We ran r2SCAN meta-GGA on Ru-for-Al substitution at the Σ5 (310)[001] symmetric tilt grain boundary in RuAl of CsCl type (antisite on the Al sublattice, 2.5 Å from the boundary plane, areal density 1/0.84 nm⁻²) (remark: not checked against measurements) and found that its segregation energy from a substitutional site in bulk RuAl (negative if bound) is 0.61 eV.